When Rb2ZrTe3 (P21/c) is calculated with r2SCAN+rVV10, the magnetic moment is 0.00 Bohr magnetons per atom.
We ran r²SCAN on rhombohedral CdAl₄As₄Se (R3m, rhombohedral) and found that its magnetic moment is 0.00 Bohr magnetons per atom.